compound  space group  method  average distance between Ta and its 14 nearest neighbours [Å]
Ta5NbHgSn  Pmm2  GGA-PBE  3.086
orthorhombic Zr2TaAu  Ama2  GGA-PBEsol  3.101